Calculated properties

According to LC-ωPBE, triclinic MgCdHg2Se4 (space group P-1) (under biaxial strain of -1.2% in the (010) plane) has a calculated energy gap of 6.59 eV.

According to HSE12s, Pb2Hg3SSe4 (space group R3m) (remark: doubtful: the cells may differ in a second way, such as a distortion that only some of them made, so their differences needn't come from the stated change) has a calculated energy gap of 1.01 eV.

At the vdW-DF2 level, trigonal Cr4ZrSe8 (space group P-3m1) (non-spin-polarized) shows a calculated energy gap of 0.00 eV.

According to HSE, monoclinic Zn2GaAl (space group C2/m) (under biaxial strain of +2.4% in the (001) plane) has a calculated energy gap of 0.00 eV.

According to B1WC, hexagonal InGaTe3 (space group P61) has a calculated energy gap of 1.59 eV.

At the WC level, Cu5Pt3 (space group P4/mmm) shows a calculated energy gap of 0.00 eV.

According to BEEF-vdW, Rb2MnCl6 (space group Fm-3m) (spins up-up-down-down) has a calculated energy gap of 1.46 eV.

At the r²SCAN level, monoclinic Mg2Cd2TeSe3 (space group Cm) shows a calculated energy gap of 1.84 eV.

According to HSE, ZrHf3Si3Ge (space group Pm) (on the lattice of ZrTi3Si3Ge) has a calculated energy gap of 0.00 eV.

According to SCAN+rVV10, Ga7N2P5 (space group I-4m2) (+0.75% uniaxial strain along [001]) has a calculated energy gap of 0.63 eV.

At the DD-RSH-CAM level, monoclinic C7H10O5 (space group P21) shows a calculated energy gap of 9.72 eV.

According to B3LYP, C6H23N3NiO7Se (space group P-1) (on the lattice of C6H23N3NiO7S) has a calculated energy gap of 4.26 eV.

At the HSE12s level, rhombohedral Cu3Se2 (space group R32) (+3.6% (0001) biaxial strain, out-of-plane dimension fixed) shows a calculated energy gap of 0.00 eV.

According to HSE06+D3, C20H14S2 (space group P21/c) (at 1 GPa) has a calculated energy gap of 1.69 eV.

According to GGA-PBEsol, PtN2 (space group Pa-3) (-0.8% biaxial strain in the (001) plane) has a calculated energy gap of 1.70 eV.

According to HSE12s, trigonal Rb2Cd2PAs (space group P3m1) has a calculated energy gap of 0.33 eV.